Computed values

YPd2Al3 (P6/mmm), -1.5% biaxial strain in the (10-10) plane
functional: DFT-HSE06
remark: without LO-TO splitting
highest Γ-point phonon frequency: 457 cm^-1

MgZnTe2 (P-4m2), -1.5% biaxial strain in the (001) plane
functional: r2SCAN+D4
remark: without LO-TO splitting
highest Γ-point phonon frequency: 313 cm^-1